crystal & symmetry & method & remark & energy of mixing from Fr2AgInCl6 and Cs2AgInCl6 in the Fm-3m structure [meV/atom] \\
\hline
Ag1 Cl6 Cs1 Fr1 In1 & #216 & HSE & doubtful: it includes the strain energy of another functional's geometry & 0.130 \\